Ag2CaLi2Sb2 (R-3m)
functional: PET-OMAD-S (machine-learned potential)
C44: 15.38 GPa
VRH Poisson's ratio: 0.279
longitudinal sound speed in the polycrystalline material: 3.697 km s⁻¹
shear sound speed (polycrystalline): 2.047 km s⁻¹
θ_D from the mean sound velocity: 245.9 K

ordered Ge0.5Sn0.5Pb2C2 (I-4)
functional: PET-OMat-S (machine-learned potential)
C44: 60.95 GPa
VRH Poisson's ratio: 0.231
longitudinal sound speed in the polycrystalline material: 4.006 km s⁻¹
shear sound speed (polycrystalline): 2.369 km s⁻¹
θ_D from the mean sound velocity: 284.2 K